Relaxed structures from a DFT study of the reaction SiHCl3* → SiHCl2* + Cl* on Si-terminated NbSi2(10-12) precovered with 3.9 N(CH3)2 per nm²

They can include metastable forms and reference structures, such as a clean host or a free molecule. Learned potentials proposed many of the starting structures, and made any amorphous part.

A slab (C12H36N6Nb27Si60), relaxed in rev-vdW-DF2 with the first 45 atoms held:
141
Lattice="14.3393 0 0 -4.658 10.7008 0 0 0 27.5" pbc="T T F"
Si 10.837 1.617 6
Si 6.56 2.243 6.037
Si -0.275 5.184 6
Si 9.787 5.81 6.037
Si 2.952 8.751 6
Si -1.325 9.377 6.037
Si 13.782 0.504 6.487
Si 2.67 4.071 6.487
Si 5.897 7.638 6.487
Nb 8.364 0.541 6.881
Si 4.105 1.081 6.863
Nb 11.592 4.108 6.881
Si 7.332 4.648 6.863
Nb 0.479 7.674 6.881
Si 10.559 8.215 6.863
Nb 0.284 2.986 7.313
Nb 3.511 6.553 7.313
Nb 6.738 10.12 7.313
Nb 1.702 0.082 7.744
Nb 4.929 3.648 7.744
Nb 8.156 7.215 7.744
Si 9.119 3.031 7.763
Si -1.993 6.598 7.763
Si 1.234 10.165 7.763
Si 12.238 1.901 8.138
Si 1.126 5.468 8.138
Si 4.353 9.035 8.138
Si 6.803 2.023 8.588
Si 2.526 2.649 8.626
Si 10.03 5.59 8.588
Si 5.753 6.216 8.626
Si -1.082 9.157 8.588
Si 8.981 9.783 8.626
Si 9.748 0.911 9.076
Si -1.364 4.478 9.076
Si 1.863 8.045 9.076
Nb 4.331 0.947 9.47
Si 0.071 1.487 9.451
Nb 7.558 4.514 9.47
Si 3.298 5.054 9.451
Nb 10.785 8.081 9.47
Si 6.525 8.621 9.451
Nb 10.589 3.393 9.901
Nb -0.523 6.96 9.901
Nb 2.704 10.526 9.901
Nb 12.003 0.501 10.296
Si 5.089 3.445 10.305
Nb 0.888 4.062 10.299
Si 8.327 7.013 10.307
Nb 4.116 7.628 10.294
Si -2.804 10.555 10.298
Si 8.226 2.285 10.712
Si 11.445 5.846 10.725
Si 0.339 9.419 10.714
Si 1.717 6.615 11.126
Si 4.936 10.181 11.137
Si 12.837 3.053 11.198
Si 9.178 9.576 11.216
Si 2.697 2.459 11.28
Si 5.945 6.042 11.293
Si -2.172 8.456 11.73
Si 5.716 1.328 11.752
Si 8.985 4.885 11.753
Nb 0.322 1.367 12.008
Nb 3.561 4.975 11.985
Nb 6.785 8.538 11.981
Si 10.4 1.885 12.175
Si -0.701 5.454 12.184
Si 2.537 9.024 12.181
Nb 3.331 0.202 12.351
Nb 6.57 3.784 12.358
Nb 9.809 7.353 12.371
Si 12.227 0.312 12.882
Nb 7.957 0.827 12.891
Si 1.094 3.825 12.929
Nb 11.233 4.336 12.908
Si 4.374 7.427 12.923
Nb 0.073 7.967 12.887
Si -3.751 9.785 13.162
Si 4.106 2.761 13.272
Si 7.407 6.306 13.287
Si 1.828 6.21 13.498
Si 5.131 9.839 13.521
Si 8.804 3.23 13.582
Si -2.287 6.74 13.586
Si 0.93 10.326 13.576
Si 12.975 2.496 13.842
N 6.74 0.277 14.87
N 3.565 2.69 14.948
N 9.961 3.789 14.901
N -1.19 7.503 14.864
H 3.295 0.609 15.01
N 7.088 6.469 15.007
H 8.048 8.339 15.127
H 2.781 8.975 15.131
H -2.229 9.342 15.089
H 10.472 1.729 15.178
H 5.989 2.239 15.187
H 6.09 4.636 15.232
H -0.282 5.619 15.206
H 9.448 5.828 15.212
H 8.835 10.64 15.206
H 3.767 4.758 15.255
C 2.961 1.517 15.542
H 1.855 1.551 15.488
N 13.402 2.027 15.495
C 7.408 7.684 15.735
C -1.695 8.604 15.7
C 2.585 9.877 15.726
C 6.395 1.401 15.758
C 10.275 2.632 15.771
C 3.349 3.875 15.753
C 9.74 4.946 15.786
C 6.302 5.555 15.801
C -0.588 6.507 15.771
H 2.266 4.065 15.909
C 13.503 0.681 16.017
H 6.488 8.249 16.001
H 5.336 6.015 16.091
H -1.027 4.013 16.158
H -0.849 9.103 16.204
H 3.521 10.194 16.216
H 7.306 1.738 16.282
H 10.681 5.165 16.32
H 0.304 6.939 16.258
H 11.157 2.861 16.382
H 5.653 1.088 16.518
H 9.424 2.431 16.45
C -0.725 3.026 16.523
H 8.96 4.721 16.539
H -2.395 8.221 16.468
H 1.837 9.631 16.505
H 0.104 0.541 16.589
H 3.26 1.41 16.604
H -1.314 6.214 16.554
H 12.66 0.454 16.704
H 6.828 5.277 16.738
H 7.939 7.443 16.678
H 0.338 3.077 16.835
H 3.821 3.765 16.751
H 13.022 2.799 17.433
